| compound | symmetry | case | theory | remark | result |
|---|---|---|---|---|---|
| HfZrO4 | Pc | Ge on Hf's site, net spin 1 μB at charge +1 and 0 μB at charge 0 | DFT-r2SCAN | the host itself traps this carrier about as well; this method missed its lab check | E(+1/0) - E_VBM 0.05 eV; E_CBM - E(+1/0) 4.41 eV |
| conversion of aqueous [Co(C2H3O2)(H2O)5]²⁺ to [Co(C2H3O2)2(H2O)4]⁺ by uptake of C2H3O2⁻ and loss of H2O | - | ligand, in any protonation state: acetate | ωB97M-V/C-PCM//B3LYP-D4 with no outer waters | the same calculation in ωB97M-V/SMD missed its lab check | binding constant expressed as log10 K at 25 °C 21.3 |
| titanium trialuminide | I4/mmm | Mo diffusion via vacancies, begun from Mo on an Al site and an Al vacancy, lowest pair configuration with Mo relocated to an Ti site | RPBE on r2SCAN geometries | the same calculation in r2SCAN missed its lab check; a lower, disordered structure isn't counted; an upper bound | diffusion activation energy at constant vacancy concentration 0.88 eV |
| clean (110) surface of GaP | - | etch step CHF3(g) → CHF2 (on 1 P) + F (on 1 Ga) (CHF3 breaking its C-F bond), in-plane supercell area: 1.25 nm2 | transition-state theory on RPBE//r2SCAN+rVV10 | not checked against measurements | log10 of the reaction rate per free site (s⁻¹) from the gas at 1 Torr and 25 °C -27.0; log10 of the reaction rate per free site (s⁻¹) from the gas at 1 Torr and 250 °C -14.7; log10 of the reaction rate per free site (s⁻¹) from the gas at 1 Torr and 600 °C -8.0 |
| gaseous CF2ClCF2Cl | - | name: 1,2-dichlorotetrafluoroethane | binary-encounter-Bethe (BEB) theory on G0W0 levels//ωB97X-D3(BJ) | not checked against measurements | incident electron energy at maximum ionization cross section 96 eV |
| amorphous In-Zn oxide (In:Zn = 1:5) | - | In atom (with a share of the trapped electrons; neighbours O at 2.16, 2.17 and 2.21 Å; nearest metal Zn at 2.77 Å; 1.7 Å from the defect) at an O vacancy (charge 0; the missing O was bonded to 2 In and 2 Zn; nearest metals In at 1.7 Å, Zn at 1.9 Å, Zn at 2.1 Å, In at 2.9 Å and Zn at 3.2 Å) | LAK on r2SCAN geometries | such values missed their lab check, which had only other elements; a learned potential made the glass; it may ionize in a larger cell | ¹¹⁵In nuclear quadrupole coupling constant (C_Q) 332 MHz; electric field gradient asymmetry parameter 0.38 |
| hafnium oxide | Pca2_1 | O-site F paired with O-site N, charge +1, spin 1/2, on the O site with 3 Hf at a mean 2.10 Å and the O site with 3 Hf at a mean 2.10 Å, about C1 symmetry, nucleus: F with 3 Hf at 2.13 to 2.34 Å, part of the defect, 2.86 Å from the atom with the most spin | DFT-HSE06 | the electron may be partly the host's own; in a test radical the isotropic part was over 25% off the all-electron value | ¹⁹F isotropic hyperfine interaction A_iso -7.34 MHz; ¹⁹F dipolar hyperfine coupling T (A∥ = A_iso + 2T) 1.86 MHz |
| a-In-Ga-O (cation ratio In:Ga = 1:2) | - | Ga atom (bonded to 5 O; 3.93 Å from the defect) at interstitial H (charge -1; as a hydroxyl; nearest metals Ga at 2.4 Å, Ga at 2.5 Å, Ga at 2.8 Å, In at 2.9 Å and In at 3.2 Å) | HSE06 on r2SCAN geometries | such values missed their lab check; a learned potential made the glass; metals trap two of the electrons, and in HSE06 such forms are almost never as stable as charge +1; includes a lasting rearrangement of the glass | ⁷¹Ga QCC (C_Q) 10.0 MHz |
| h-BN | P63/mmc | Mg on B's site next to a vacancy of N, at the measured lattice, charge -2, atom: B with 2 N at 1.49 to 1.62 Å and 1 B at 1.86 Å, 1.2 Å from the defect | PBEsol ΔSCF on r2SCAN geometries | such values missed their lab check, which had only other elements | B 1s binding energy shift with respect to the pristine bulk -3.37 eV |
| a-In-Zn-O (cation ratio In:Zn = 1:2) | - | Zn atom (with a share of the trapped electrons; neighbours O at 1.94, 1.97 and 2.12 Å; nearest metal In at 2.64 Å; 4.17 Å from the defect) at interstitial H (charge -1; as a hydroxyl; nearest metals Zn at 2.2 Å, Zn at 2.4 Å, Zn at 2.5 Å, In at 2.7 Å and In at 2.7 Å) | DFT-r2SCAN | a learned potential made the glass; metals trap two of the electrons, and in HSE06 such forms are almost never as stable as charge +1; includes a lasting rearrangement of the glass | increase in s-electron count within the atomic sphere relative to the same atom without the defect 0.06 |
| gallium nitride | - | Ga-site Zn paired with a N-site vacancy, charge +1, spin 1/2, about Cs symmetry, nucleus: Ga with 4 N at 1.93 to 1.98 Å, 3.08 Å from the atom with the most spin, mean of 2 alike | DFT-HSE06 | this charge is never the stable one; rough, as it's sensitive to the k-mesh; the isotropic part lacks core polarization | gallium-69 hyperfine parameter along the principal axis of weakest coupling 27.1 MHz; ⁶⁹Ga A-tensor eigenvalue of intermediate magnitude 27.5 MHz; ⁶⁹Ga principal hyperfine coupling constant (largest in magnitude) 32.8 MHz |
| VN | P-6m2 | Au migration by the vacancy mechanism, on V's site, paired with a vacancy of V | RPBE on r2SCAN geometries | not checked against measurements; a structure wasn't relaxed in its final electronic state; activation energies built on it missed their lab check | activation energy for migration within the (001) plane 3.00 eV; upper bound on the migration barrier for three-dimensional diffusion 3.00 eV; maximum saddle-point energy of the dopant-moving jumps, with the lowest dopant–vacancy pair as zero 2.32 eV |
| cristobalite-like germanium diselenide | I-42d | Ge-site Co, under the most favourable growth conditions for the dopant, Δμ_Co = -0.5 eV and Δμ_Ge = -0.27 eV relative to the elemental phases | r2SCAN+rVV10 with HSE06 band edges | not checked against measurements | defect formation energy ΔHD,q (q = +1, EF = EV) 1.37 eV; defect formation energy ΔHD,q (q = 0, EF = EV) 1.59 eV; defect formation energy ΔHD,q (q = -1, EF = EV) 2.40 eV; defect formation energy ΔHD,q (q = -2, EF = EV) 3.91 eV; defect formation energy ΔHD,q (q = -3, EF = EV) 6.66 eV; midgap formation energy 1.21 eV |
| amorphous In-Ga-Zn oxide (In:Ga:Zn = 2:1:1) | - | O atom (bonded to 4 In; 3.95 Å from the defect) at interstitial H (charge +1; as a hydroxyl; nearest metals Ga at 2.3 Å, In at 2.6 Å, In at 2.8 Å, Ga at 3.1 Å and In at 3.2 Å) | DFT-r2SCAN | not checked against measurements; a learned potential made the glass; includes a lasting rearrangement of the glass; without the cell's charged background, about 0.2 eV higher per unit of positive charge; with the core hole its sign may differ | O 1s XPS binding energy shift (initial-state approximation) referenced to the mean of all O sites in the defect-free film -0.27 eV; change in the atom's initial-state O 1s binding energy on introducing the defect 0.14 eV |
| beta-silicon nitride | - | Si-site P paired with the O interstitial, total magnetization (μB): 1 for q = -2, 0 for q = -3, metastable minimum for q = -2 | DFT-r2SCAN | it has rearranged away from the named sites; one charge is never the lowest (negative U); such values missed their lab check | Franck–Condon energy EFC in final charge state -2, from the ground-state geometry of initial charge state -3 0.99 eV; Huang–Rhys factor in charge state -2, starting from the geometry of charge state -3 17; ħω_eff, charge state q = -2, along the -2/-3 configuration coordinate 51 meV; Franck–Condon energy EFC in final charge state -3, from the ground-state geometry of initial charge state -2 1.33 eV; Huang–Rhys factor in charge state -3, starting from the geometry of charge state -2 22; ħω_eff, charge state q = -3, along the -2/-3 configuration coordinate 55 meV |
| near-interface oxygen vacancy in a-La2O3/a-SiO2 | - | d = 2.9 Å into a-La2O3 from interface 2, 4 La nearest neighbors, EF − EV(a-La2O3) = 0, O2-molecule chemical potential | DFT-HSE06 | one site in one model; includes a wider rearrangement of the stack; the carrier is trapped on other atoms nearby; not converged with the cell's size; not checked against measurements | formation energy, charge state +1 1.88 eV |
| N2 adsorbed on bare TiN(111), ending in Ti | - | coverage 1.08 per nm², intact | vdW-DF2 | the same calculation in r2SCAN+rVV10 missed its lab check; the program warned about an electronic state | adsorption energy (negative if bound) -2.64 eV |
| reaction 2 Ni(iPr-dad)2(g) + 6 Al(CH3)3(g) → Ni2Al3(s) + 3 AlH(CH3)2(g) + 12 CH3CCH(g) + 8 HCN(g) + 41/2 H2(g) | - | iPr-dad: 1,4-diisopropyl-1,4-diazabutadiene | optB88-vdW//rev-vdW-DF2 | this method missed its lab check, putting depositions too far uphill | reaction energy from total electronic energies 41.85 eV; ΔG_rxn (200 °C, each gas at 1 bar) 11.95 eV; ΔG_rxn (300 °C, each gas at 1 bar) 6.91 eV; ΔG_rxn (400 °C, each gas at 1 bar) 1.83 eV |
| PbF2(111) in the β phase | - | ligand transfer F* + SiHCl(CH3)2 → Cl* + SiHF(CH3)2, which hands Cl to a top Pb atom (originally bonded to 7 F), in-plane supercell area: 1.35 nm2 | r2SCAN+rVV10 | not checked against measurements; may include a rearrangement of the surface; other bonds change too | reaction energy from the most strongly bound state found to the separated products 0.59 eV |
| unmodified nickel (111) | - | ordered monolayer of the phosphonic acid C18H39O3P (R-PO(OH)2 → RPO3* + H2, R = octadecyl), packing density 3.21 molecules/nm², 1 per supercell | optB88-vdW on rev-vdW-DF2 geometries | not checked against measurements | reaction energy per molecule relative to the uncoated surface and gas-phase molecules (negative = favorable) -2.91 eV |
| amorphous multicomponent oxide with In, Ga and Zn cations in a mole ratio of 2:3:1 | - | In atom (bonded to 6 O; 3.84 Å from the defect) at an O vacancy with one H 2.9 Å away (charge -1; as H on metal; the missing O was bonded to 2 In and 2 Ga; the metals nearest to the vacant site are Zn at 0.9 Å, In at 2.2 Å, In at 2.4 Å, Ga at 2.6 Å and Zn at 3.4 Å) | LAK on r2SCAN geometries | such values missed their lab check, which had only other elements; a learned potential made the glass; metals trap two of the electrons, and in HSE06 such forms are almost never as stable as charge +1 | ¹¹⁵In nuclear quadrupole coupling constant (C_Q) -257 MHz |
| bare InP(110) | - | N atom (in C6H18N3Ti; bonded to 2 C and Ti; one of 2 alike) of the adsorbed product of the step Ti(NMe2)4 → Ti(NMe2)3* + NMe2*, coverage 0.68 per nm² | PBEsol ΔSCF on r2SCAN+rVV10 geometries | not checked against measurements; the product may have lower forms | shift in nitrogen 1s binding energy from that of nitrogen bonded to 2 C and Ti in gaseous tetrakis(dimethylamino)titanium 0.57 eV |
| HF2⁻ attack on Si(SiH3)3–Br (molecular model of silicon after a halogen etch) in water with rupture of the Si–Br bond | - | 4 additional explicit H₂O, etchant at 1 mol L⁻¹, associative reaction path | r2SCAN-D4/SMD//B3LYP-D4 | this method missed its lab check; the change with temperature is unreliable; rough, as its top isn't a saddle | log10 of the Eyring rate constant per bond (s⁻¹) at 80 °C and 1 M etchant 8.1 |
| N replacing O near the interface of an amorphous HfO2 layer on amorphous InGaZn4O7 | - | 2.8 Å from interface 2 in a-HfO2, coordinated by 3 Hf and 1 Zn | TASK | one site in one model; includes a wider rearrangement of the stack; not converged with the cell's size; the same calculation in HSE06 missed its lab check | Hubbard U of the defect level, U_eff, with q = +4 as the middle charge state -0.27 eV; Hubbard U of the defect level, U_eff, with q = +3 as the middle charge state -0.25 eV; Hubbard U of the defect level, U_eff, with q = +2 as the middle charge state 0.38 eV; Hubbard U of the defect level, U_eff, with q = +1 as the middle charge state 0.47 eV; Hubbard U of the defect level, U_eff, with q = 0 as the middle charge state -0.72 eV |